DFT results

Σ39 (111) twist grain boundary in fcc Cu | r²SCAN (remark: this method missed its lab check) | grain boundary energy per unit area 0.41 J m⁻² | excess volume per unit area 0.12 angstrom